Computed values

[WC] Pt5In, (010) film, about 8 Å thick ({110} on the underlying cubic axes), with Au for the outermost Pt: density of states within about 0.2 eV of the Fermi level = 0.662 states/eV per atom
[PBEsol] tetragonal Ag₃Sn(100) [I4/mmm], 6.3 Å thin film: density of states within about 0.2 eV of the Fermi level = 0.418 states/eV per atom
[HSE03] monoclinic Mg₃La₄Co₂ [P2/m]: density of states within about 0.2 eV of the Fermi level = 0.849 states/eV per atom
[PBEsol+SOC] tetragonal CrMn₂Si [P4/mmm]: density of states within about 0.2 eV of the Fermi level = 0.701 states/eV per atom
[r2SCAN] tetragonal MoRh₂Al(110) [P4/mmm], 7.9 Å thin film: density of states within about 0.2 eV of the Fermi level = 0.762 states/eV per atom
[HISS] tetragonal ScPd₅Zn₄(110) [P4/mmm], 9.0 Å thin film: density of states within about 0.2 eV of the Fermi level = 0.265 states/eV per atom
[r2SCAN] tetragonal TaSn₂(101) [I4/mcm], 6.5 Å thin film (remark: doubtful: the cells may differ in a second way, such as a distortion that only some of them made, so their differences needn't come from the stated change): density of states within about 0.2 eV of the Fermi level = 0.633 states/eV per atom
[MVS] tetragonal Cr₂B(101) [I4/mcm], 8.1 Å thin film: density of states within about 0.2 eV of the Fermi level = 0.948 states/eV per atom
[PBEsol] tetragonal SrLa₅In₄(110) [P4/mmm], 8.3 Å thin film: density of states within about 0.2 eV of the Fermi level = 1.336 states/eV per atom
[vdW-DF3-opt2] cubic VMo(110) [Pm3̄m], 8.6 Å thin film: density of states within about 0.2 eV of the Fermi level = 0.974 states/eV per atom
[HSE06] tetragonal V₂MoRu₃(110) [P4/mmm], 8.2 Å thin film: density of states within about 0.2 eV of the Fermi level = 0.577 states/eV per atom
[PBEsol] trigonal Hf₂PdNi₃Al₂(112̄0) [P3m1], 4.1 Å thin film: density of states within about 0.2 eV of the Fermi level = 0.758 states/eV per atom